Simulation summary

* Ta₈Ru₃Zn in P4/mmm: MACE-MPA-0 (machine-learned potential) lowest Γ-point phonon frequency excluding acoustic modes (imaginary reported as negative) 39.11 1/cm